First-principles data

| crystal | symmetry | system | theory | result | measured |
|---|---|---|---|---|---|
| BaCoN | Pnma | - | DFT-r2SCAN | density 5.73 g/cm³; energy above competing phases -68 meV/atom; cohesive energy 4.40 eV/atom; states at Fermi level 0.04 per eV per atom | - |
| rhombohedral Sc2Te3 | R-3 | - | r2SCAN+rVV10 | density 5.24 g/cm³; energy above competing phases -50 meV/atom; cohesive energy 4.63 eV/atom | Sc2Te3 (Sc2Te3 type, rhombohedral, R-3m): density = 5.26 g/cm³ (298 K); Sc2Te3 (phase not stated): cohesive energy = 4.38 eV per atom (heats of formation) |
| monoclinic LiZn8GaSe2S8 | P2/m | - | r2SCAN+rVV10 | density 4.20 g/cm³; energy above competing phases 38 meV/atom; cohesive energy 3.36 eV/atom | - |
| tetragonal Ta5W17GeSb | P4mm | - | DFT-r2SCAN | density 17.82 g/cm³; energy above competing phases 177 meV/atom; cohesive energy 7.50 eV/atom; states at Fermi level 0.61 per eV per atom | - |
| La27As22Te7 | C2/m | no spin | r2SCAN+rVV10 | density 5.93 g/cm³; cohesive energy 5.36 eV/atom; states at Fermi level 0.085 per eV per atom | - |
| hexagonal LiPtBi | P6_3/mmc | - | r2SCAN+rVV10 | density 11.87 g/cm³; cohesive energy 3.86 eV/atom; states at Fermi level 0.30 per eV per atom | - |
| tetragonal YCoC | P4_2/mmc | - | DFT-r2SCAN | density 5.79 g/cm³; energy above competing phases -43 meV/atom; cohesive energy 5.86 eV/atom; states at Fermi level 0.24 per eV per atom | - |
| Mg32TeSe25S6 | P-6m2 | - | DFT-PBEsol | density 4.00 g/cm³; energy above competing phases 24 meV/atom | - |
| monoclinic CsScS2 | C2/c | - | DFT-r2SCAN | density 3.08 g/cm³; energy above competing phases 57 meV/atom; cohesive energy 4.57 eV/atom | - |
| triclinic GdIn17As6Se36 | P1 | - | r2SCAN+rVV10 | density 5.73 g/cm³; energy above competing phases 26 meV/atom; cohesive energy 3.32 eV/atom | - |
| ScHfSi2 | Amm2 | - | DFT-r2SCAN | density 6.68 g/cm³; energy above competing phases 17 meV/atom; cohesive energy 5.80 eV/atom; states at Fermi level 0.37 per eV per atom | - |
| rhombohedral Fe8TiO14 | R3 | - | r2SCAN+U | density 5.04 g/cm³; energy above competing phases 23 meV/atom | - |
| trigonal Be3TeSe2 | P3m1 | - | r2SCAN+rVV10 | density 4.60 g/cm³; energy above competing phases 43 meV/atom; cohesive energy 4.00 eV/atom | - |
| monoclinic Ag | C2/m | - | r2SCAN+rVV10 | density 10.34 g/cm³; energy above competing phases 50 meV/atom; cohesive energy 3.12 eV/atom; states at Fermi level 0.25 per eV per atom | Ag (Fm-3m): cohesive energy = 2.95 eV per atom (0 K); Ag (cubic, Fm-3m): density = 10.49 g/cm³ |
| Ca8Ti7H4O20 | P1 | - | r2SCAN+U | density 3.59 g/cm³; energy above competing phases 51 meV/atom | - |
| tetragonal K5Cu10Mg2Sb4Se2F7 | I4/mmm | - | DFT-r2SCAN | density 5.58 g/cm³; energy above competing phases 96 meV/atom; cohesive energy 3.74 eV/atom; states at Fermi level 0.13 per eV per atom | - |
| monoclinic VSbO5 | P2/c | - | r2SCAN+rVV10 | density 5.57 g/cm³; cohesive energy 5.13 eV/atom | - |
| rhombohedral VCr4Ga2Ge2C3 | R3m | - | DFT (LDA) | density 7.09 g/cm³; energy above competing phases 18 meV/atom; states at Fermi level 0.57 per eV per atom | - |
| rhombohedral TaNb4S4 | R3m | - | DFT-r2SCAN | density 7.88 g/cm³; energy above competing phases 96 meV/atom; cohesive energy 5.99 eV/atom; states at Fermi level 0.66 per eV per atom | - |
| zircon (ZrSiO4) | - | - | DFT-r2SCAN | density 4.63 g/cm³; energy above competing phases -40 meV/atom; cohesive energy 7.04 eV/atom | density = 4.7 g/cm³ (zircon, mineral) |
| cubic Co2Ni3 | P4_132 | - | DFT-r2SCAN | density 9.00 g/cm³; energy above competing phases 83 meV/atom; cohesive energy 4.62 eV/atom; states at Fermi level 0.94 per eV per atom | Co0.4Ni0.6 (alloy, Fm-3m): density = 9 g/cm³ (film, electrodeposited) |
| orthorhombic W3Te3Se2S | Pnnm | - | r2SCAN+rVV10 | density 9.08 g/cm³; energy above competing phases 31 meV/atom; cohesive energy 4.96 eV/atom | - |
| trigonal Ti2Ru5OsAl4 | P-3m1 | - | SCAN | density 9.21 g/cm³; states at Fermi level 0.67 per eV per atom | - |
| cubic ScHf7Au8In8 | F-43m | - | DFT-r2SCAN | density 11.78 g/cm³; energy above competing phases 9 meV/atom; cohesive energy 4.50 eV/atom; states at Fermi level 0.32 per eV per atom | - |
| Cu4Si | P213 | - | DFT-r2SCAN | density 8.02 g/cm³; energy above competing phases -7 meV/atom; cohesive energy 4.13 eV/atom; states at Fermi level 0.26 per eV per atom | Cu4Si (phase not stated): density = 7.53 g/cm³ |
| cubic AgIrO3 | Fd-3m | - | DFT-r2SCAN | density 9.06 g/cm³; energy above competing phases 31 meV/atom; cohesive energy 4.31 eV/atom; states at Fermi level 0.44 per eV per atom | - |
| hexagonal Bi2Ge2Te5 | - | - | rev-vdW-DF2 | density 7.09 g/cm³; energy above competing phases 8 meV/atom | density = 7.244 g/cm³ (trigonal, calculated from lattice parameters) |
| monoclinic Zn2Ti3O8 | P2_1/c | - | DFT-r2SCAN | density 5.03 g/cm³; energy above competing phases 69 meV/atom; cohesive energy 5.81 eV/atom | ZnTi1.5O4 (alloy, spinel, Fd-3m): density = 4.52 g/cm³ (X-ray density) |
| Mg3WO6 | R3 | - | DFT-r2SCAN | density 5.60 g/cm³; energy above competing phases 19 meV/atom; cohesive energy 5.77 eV/atom | - |
| hexagonal MgZr4Al3C5Bi2 | P-6m2 | - | DFT-r2SCAN | density 6.40 g/cm³; cohesive energy 5.75 eV/atom; states at Fermi level 0.218 per eV per atom | - |
| triclinic Zn20Ge2Si18AsN39 | P1 | - | DFT-r2SCAN | density 5.06 g/cm³; cohesive energy 4.74 eV/atom | - |
| trigonal Na15LiRh8F48 | P3 | - | DFT-r2SCAN | density 3.72 g/cm³; energy above competing phases 21 meV/atom; cohesive energy 3.80 eV/atom | - |